First-principles data

Ba2HgAsSb [P21/m], (100) surface, 15.3 Å film; HSE12s; calculated Eg^dir 0.821 eV
ZrPd14In [P4/mmm], neutral zirconium antisite on the palladium site (ZrPd) (site 2 of 5), 32-atom simulation cell, with respect to the elemental phases; MS-PBEl (remark: doubtful: it includes the strain energy of another functional's geometry); defect formation energy -3.4 eV
Ca3Mg4Sc [P4/mmm], (1 1 0) slab, 13.4 Å thick film; PET-OMAD-S (machine-learned potential); E_surf 0.6 J m⁻²
hafnium disilicide, (0001)-oriented film, roughly 11 Å in thickness, outermost Hf sites occupied by V; r2SCAN meta-GGA; net magnetic moment μ 0.2 μB per atom
Ca2Pd3AuGa4 [P-4m2], neutral palladium antisite on the gallium site (PdGa) (site 3 of 3), 30-atom simulation cell, with respect to the elemental phases; SevenNet-0 (machine-learned potential); defect formation energy 0.7 eV
TlFeS2 [C2/m], (1 0 0) slab, 15.1 Å thick film; DFT (PBEsol) (remark: not the ground state; doubtful); E_vac − EF 4.0 eV
In3Ga2As2PSb2 [C2]; GAM; formation energy -0.1 eV/atom
ZrRuFeSn [F-43m]; DFT (PBEsol); DOS within ~0.2 eV of EF 0.173 states/eV per atom; Fermi velocity averaged over the Fermi surface 2.067 10⁵ m/s; Hill shear modulus 103.0 GPa; Young's modulus (Voigt–Reuss–Hill average) 263.6 GPa; c11 337.9 GPa; c12 130.9 GPa
YAuSi [P-62m], (10-10) slab, 6.0 Å thick film; TM; DOS within ~0.2 eV of EF 0.562 states/eV per atom
RbMgMnCl6 [C2], (1 0 0) slab, 13.0 Å thick film; r2SCAN+rVV10; ionization potential 7.2 eV
Hf3Zr2S8Te2 [P-3m1], neutral sulfur antisite on the tellurium site (STe), simulation box of 45 atoms; optB88-vdW; DOS within ~0.4 eV of EF 0.217 states/eV per atom
silver aluminium sulfide [Pna21], (0 1 0) slab, 3.9 Å thick film; r2SCAN meta-GGA; EA 3.2 eV
Hf2GaN [P63/mmc]; PET-MAD-S 1.6 (machine-learned potential) (remark: without LO-TO splitting); highest Γ-point phonon frequency 528 cm^-1
Sr2RuGa [R3m]; r2SCAN meta-GGA; DOS within ~0.4 eV of EF 0.657 states/eV per atom
Ga2AlP2As [P1], neutral Ga vacancy (site 3 of 4), 24-atom cell, from the pure elements; r2SCAN meta-GGA (remark: doubtful); defect formation energy 4.3 eV
SrS3 [Aea2], (010) surface, 4.0 Å film; HISS; calculated E_gap 3.1 eV